Crystal	Space group	System	Theory	Remark	Change in defect formation energy at +2% biaxial strain in the (001) plane for charge state -1, with the Fermi level at the VBM [meV]
wurtzite ZnO	P63mc	Ag on Zn's site next to Li on Zn's site, in its lowest form at each charge	hybrid DFT (HSE06)	it may have changed its form; not checked against measurements	-148